Simulation summary

gaseous GaF2(OH), name: difluoro(hydroxo)gallium / binary-encounter-Bethe (BEB) theory on Hartree-Fock orbitals with an ωB97M-V threshold (remark: this method missed its lab check) / peak total electron-impact ionisation cross-section: 6.04 Å²
electron-induced charge-separating dissociation of the isolated NbF5(THF) complex into NbF5⁻ and THF⁺, with the electron scattered, thf: tetrahydrofuran / ωB97M-V//ωB97X-D3(BJ) (remark: not checked against measurements) / reaction threshold energy from thermochemistry at 0 K: 8.46 eV
amorphous Ga2O3, Ga atom (neighbours O at 1.82, 1.83, 1.85 and 1.85 Å; nearest metal Ga at 2.96 Å; 2.15 Å from the defect) at an O vacancy with one H 3.4 Å away (charge 0; as H on metal; the missing O was bonded to 3 Ga; the metals nearest to the vacant site are Ga at 2.2 Å, Ga at 2.4 Å, Ga at 2.6 Å, Ga at 3.1 Å and Ga at 3.3 Å) / LAK on r2SCAN geometries (remark: not checked against measurements; a learned potential made the glass; the isotropic part lacks core polarization; this form is never the stable one in HSE06) / Ga-69 isotropic HFCC: -17.0 MHz / ⁶⁹Ga hyperfine tensor principal component with the smallest absolute value: -16.4 MHz / ⁶⁹Ga HFC tensor principal value of intermediate magnitude: -16.7 MHz / ⁶⁹Ga hyperfine tensor eigenvalue of greatest magnitude: -17.8 MHz
one Au adatom on strained Pt(111) (ε_xx = ε_yy = +1.5%) / DFT-PBEsol / nearest-neighbor Pt distance at the lowest-energy site: 2.64 angstrom / height above the topmost atom of the clean surface at the most stable adsorption site: 1.99 angstrom / Bader charge in the most favourable adsorption site: 0.00 e / absolute Hirshfeld spin moment of the adatom at its most stable site: 0.00 μB / energy in the hcp hollow less that in the fcc hollow: 0.148 eV
interstitial O near the interface of HfO2/SiO2 on Si(110), 0.4 Å into the Si from interface 1, the upper (110) face of Si against SiO2, bonded to 2 Si at charge 0, bonded to 2 Si at charge -2 / DFT-HSE06 (remark: one site in one model; its depth differs with its charge) / M_tot (spin) for charge state -2: 0.00 μB / shortest bond length of the O atom, to Si, charge state -2: 1.640 angstrom / IAO partial charge on O (charge state -2): -0.94 e
Ti(0001) with a terrace Br density of 3.4 per nm², etch step *TiBr2 + *Br → TiBr3(g) (the Ti is an adatom, and takes Br from the terrace), lateral cell area of 1.19 nm² / rev-vdW-DF2//r2SCAN+rVV10 (remark: not checked against measurements; a higher saddle may lie on the way; its electronic state is in doubt; r2SCAN+rVV10's magnetism here may be an artefact) / barrier height: 0.09 eV / reverse activation barrier relative to the adsorbed products: 0.01 eV
bare Ru(0001) substrate, ordered monolayer of the thiol C6H5F9S (R-SH → RS* + ½ H2, R = 1H,1H,2H,2H-perfluorohexyl), 3.17 molecules/nm², 2 per cell / BEEF-vdW on rev-vdW-DF2 geometries (remark: not checked against measurements) / SAM formation energy per molecule vs the unfunctionalized surface and gas-phase precursor (negative if exothermic): -2.24 eV / WF of the uncoated surface: 5.23 eV
R3m InGaZnO4 with Se substituted for 1.56% of the O atoms (7.7×10²⁰ cm⁻³), Ga and Zn in different layers, q = 0 dopant with periodic images, nearest neighbors 1 Ga and 3 Zn, r2SCAN lattice of the undoped host, site point group 3m, no SOC / TASK on r2SCAN geometries (remark: not checked against measurements; another form is close in energy, and other methods may prefer it; the valence band edge is ill-defined) / valence band edge shift due to doping (lowest split component): -0.148 eV / spectral weight in the lowest-energy level arising from valence band edge splitting: 61 % / doping-induced shift of the second-lowest sublevel of the split valence band edge: 0.426 eV / spectral weight of the second-lowest VBM-derived level: 28 %
reaction Mo(PhEt)2* → Mo(PhEt)* + PhEt* on Mo(321) precovered with 0.6 PhEt per nm², 1.67 nm² cell, PhEt: ethylbenzene / harmonic transition-state theory on optB88-vdW//rev-vdW-DF2 (remark: the same calculation in rev-vdW-DF2 missed its lab check on clean surfaces' barriers; any barrier to entering the layer is left out; may be too fast, as any rise to the separated fragments isn't counted) / log10 of the reactive sticking coefficient at 300 °C, neglecting site blocking by the layer: 0.0
a free-standing (100) film of 6 cation layers cut from polar orthorhombic (Pca21) ZrO2, polar axis c, 1×2 cell, bare, doped with 2 Sm for Zr and 1 O vacancy per 51 Å² cell, dopants in the second cation layer / r2SCAN+rVV10 (remark: this method missed its lab check; the doped film is only metastable with the dopants in the middle; includes a rearrangement of a face with the dopants in the middle) / Sm segregation energy relative to the central layer of the film, negative for favorable segregation: -0.169 eV per Sm
nickel disilicide in Fm-3m, point defect W_Si / DFT-r2SCAN (remark: not checked against measurements) / W impurity formation energy, referenced to bulk W and bulk Si: 1.70 eV
gas-phase dissociative ionization e⁻ + PMe2(OiPr) → PMe(OiPr) + CH3⁺ + 2 e⁻ / CCSD(T)//ωB97X-D3(BJ) (remark: not checked against measurements) / reaction threshold energy from thermochemistry at 0 K: 12.82 eV
Al/Ir-terminated IrAl(110) with one Al atom 2.2 Å below the surface replaced by Pd / RPBE on rescaled rev-vdW-DF2 geometries (remark: the same calculation in rev-vdW-DF2 missed its lab check on pure metals) / E_sub (Pd replacing Al, solid Pd and Al as references): 2.96 eV / segregation energy relative to the equivalent site 4.4 Å below the surface (negative if this site is favored): -0.08 eV
reaction NiCp(NO)* → Ni(cyclo[CCHCHCHCH])(NO)* + H* on Al/Ni-terminated NiAl(110) precovered with 22.4 Ni per nm², simulation cell of 0.94 nm² in the surface plane / optB88-vdW//rev-vdW-DF2 (remark: the same calculation in rev-vdW-DF2 missed its lab check on clean surfaces' barriers; the surface itself rearranges; the layer rearranges into a higher form than its reference, and a lower one may exist; it binds differently on the clean surface) / change in transition-state energy from the clean surface, with both energies relative to the gas: -2.28 eV
zinc-blende ZnSe, In_Zn–H_i complex, charge 0, atom: Se with 3 Zn at 2.46 Å and 1 In at 2.84 Å, 2.8 Å from the defect / DFT-r2SCAN / ground-state partial charge on selenium from Bader analysis: -0.81 e / Δq_Bader(Se) relative to the pristine bulk: -0.01 e
adsorbate-free Rh(111), band of the skeletal bend at N bonded to two C and two Rh (mixed with the skeletal bend at Rh bonded to N and 9 Rh; the lower in wavenumber of 2 such; one mode per cell) at the reacting site before the step NMe2* + H* → HNMe2 (earlier: HNMe2 dissociates at a bond to H), lateral cell size 1.0 nm² / rev-vdW-DF2 (remark: not checked against measurements) / out-of-plane IR intensity per cell: 0.0 km/mol
gaseous NiCl2(NCMe), name: (acetonitrile)dichloronickel / binary-encounter-Bethe (BEB) theory on G0W0 levels//ωB97X-D3(BJ) (remark: not checked against measurements) / ionization rate constant K_iz for Maxwellian electrons at T_e = 2 eV: 3.7e-16 m³/s / ionization rate constant K_iz for Maxwellian electrons at T_e = 3 eV: 3.2e-15 m³/s / ionization rate constant K_iz for Maxwellian electrons at T_e = 5 eV: 2.1e-14 m³/s / ionization rate constant K_iz for Maxwellian electrons at T_e = 10 eV: 1.1e-13 m³/s
tetragonal (P42/nmc) HfO2 co-doped with 3.12 at.% La and 3.12 at.% V (cation basis), unstressed, disorder represented by a single Hf30LaVO64 quasirandom cell / r2SCAN+rVV10 (remark: not checked against measurements; the tetragonal cell is distorted, and is tetragonal only on average) / Hill-averaged bulk modulus: 201 GPa / shear modulus G (VRH): 43 GPa
the reaction Ti(N(CH3)2)3(Cp)* → Ti(N(CH3)2)2(Cp)* + N(CH3)2* on N/Ti-terminated TiN(100) / rev-vdW-DF2 / ZPVE correction to the forward barrier height: -0.01 eV
baddeleyite (zirconium oxide), C_O–Hf_Zr complex, charge -1, spin 1/2, on the O site with 4 Zr at a mean 2.21 Å, about C1 symmetry, nucleus: Zr with 6 O at 2.05 to 2.31 Å and 1 C at 2.27 Å, 2.27 Å from the atom with the most spin / DFT-HSE06 (remark: this charge is never the stable one; the isotropic part is numerically unsure by about 3 MHz; the isotropic part lacks core polarization) / ⁹¹Zr isotropic hyperfine coupling constant: -88.9 MHz
Si(100)-(2×1):H with one H bonded to each Si of every dimer, loss peak (mostly the Si-H stretch of SiH bonded to three Si) in the infrared difference spectrum (after less before, reacting groups only, field normal to the surface, 20 cm-1 line width) of the step Si-H* + MoOCl4 → Si-MoOCl3* + HCl, lateral cell size 1.2 nm² / r2SCAN+rVV10 (remark: not checked against measurements; the product may have lower forms) / magnitude of the negative IR difference peak per cell, as the intensity of one line of equal height: 87 km/mol
reaction Al(dmap)I2* → Al(dmap)I* + I* on Al/Cu-terminated η2-CuAl(001) (axes b < c < a), dmap: 1-dimethylamino-2-propoxide / r2SCAN+rVV10//rev-vdW-DF2 (remark: this method puts whole depositions too far uphill) / reaction energy with each species adsorbed separately: -0.04 eV
the gas-phase dissociative electron attachment e⁻ + Co(vtms)(CO)2(NO) → Co(vtms)(CO)(NO)⁻ + CO, vtms: vinyltrimethylsilane / ωB97M-V//ωB97X-D3(BJ) (remark: not checked against measurements; the double hybrid and the other functionals disagree; spin-contaminated) / reaction threshold energy from thermochemistry at 0 K: -0.20 eV
interstitial Au in amorphous Ti35Al15N50, atom relaxed after insertion at the largest voids, unweighted mean over sites / DFT-r2SCAN (remark: this method missed its lab check; a learned potential made the glass; other atoms move most in some hops; the glass settled further at some sites; single hops understate the barrier to diffusion) / lowest hopping barrier (single jump): 2.50 eV / E_sol at the TS of the minimum-barrier hop (vs. bulk Au): 3.48 eV